crystal, case, method, remark, q_IAO(Hf) in the ground state [e]
amorphous HfO2 on amorphous SiO2, Hf atom (bonded to 5 O at 1.94 to 2.24 Å and 1 Si at 2.86 Å; 2.0 Å from the defect's centre; 1.2 Å into the amorphous HfO2 from the interface) at an O vacancy (charge 0; 0.3 Å into the amorphous HfO2 from the interface) in a stack, hybrid DFT (HSE06), one small model of the interface, 1.42